Simulation summary

crystal; symmetry; case; theory; remark; result; expt.
NaMn₂CrO₆; #193; -; harmonic phonons (r²SCAN+rVV10, with PBE+U's Born charges); -; "lowest optical phonon at Γ (negative if imaginary) by r2SCAN 16 cm⁻¹; highest phonon at Γ without the LO shift by r2SCAN 675 cm⁻¹; lowest phonon among the waves that double the cell (negative if imaginary) by r2SCAN 11 cm⁻¹; most imaginary phonon (negative, or 0 if there is none) by r2SCAN 0 cm⁻¹; top of the phonon spectrum by r2SCAN 677 cm⁻¹; mean phonon frequency by r2SCAN 406 cm⁻¹"; -
CsNbN₂; #227; -; DFT-r2SCAN; -; bulk modulus 103 GPa; -
LiRhS₂; #164; -; DFT-r2SCAN; -; electronic permittivity by r2SCAN 11.70; -
Mn₇V₄O₁₆(OH)₃; #186; -; r²SCAN+U+rVV10; the magnetic order is undecided; "largest atomic moment 4.14 μB; magnetisation 1.03 T; size of the spin polarisation at Fermi level 100 %"; -
Sr2GaSbO6; I4/m; -; DFT-r2SCAN; -; "density 6.30 g/cm³; energy above competing phases -13 meV/atom; cohesive energy 5.07 eV/atom"; density = 6.22 g/cm³ (tetragonal)
CsSnPO₄; #147; -; DFT-r2SCAN; -; theoretical least direct gap 4.24 eV; -
Lu₃AlN; #221; -; DFT-r2SCAN; -; bulk modulus 106 GPa; -
Rb2P3; Fmmm; -; DFT-HSE06; -; theoretical least direct gap 1.37 eV; -
Na₂Ir₃B₅; #5; -; DFT-PBE; -; "density 8.00 g/cm³; energy above competing phases 15 meV/atom; cohesive energy 5.74 eV/atom; states at Fermi level 0.18 per eV per atom"; -
HgMoF3; Pm-3m; -; r²SCAN+U; -; formation energy -2.01 eV per atom; -
manganese(II) iodide; #33; -; r²SCAN+U+rVV10; -; volume 39.1 Å³ per atom; -
LaPtCu; P63/mmc; -; DFT-r2SCAN; -; "energy above competing phases 36 meV/atom; states at Fermi level 0.59 per eV per atom"; -
TlCoMn₃O₈; #160; -; r²SCAN+rVV10; -; volume 14.0 Å³ per atom; -
Cs₂NaAl₃F₁₂; #212; -; r²SCAN0; -; "theoretical least direct gap 10.55 eV; density 3.90 g/cm³; energy above competing phases 38 meV/atom"; -
Sr₄Lu₆O₁₃; #11; compare: mixture; PBEsol against the same mixture; -; energy in PBEsol above the mixture of its competing phases 23 meV per atom; -
Rb2ZnCrF6; P4/mmm; -; DFT-PBEsol; -; formation energy -2.48 eV per atom; -